[r2SCAN] SiS₂ (P4/nmm, no. 129): density = 1.83 g/cm³, energy above competing phases = 25 meV/atom, cohesive energy = 4.26 eV/atom [observed: SiS2 (Ibam): cohesive energy = 4.21 eV per atom (heats of formation); SiS2 (orthorhombic, Ibam): density = 2.02 g/cm³]
[HSE06] ordered Ga₀.₅Al₁.₅O₃ (Pna2₁, no. 33): volume = 9.2 Å³ per atom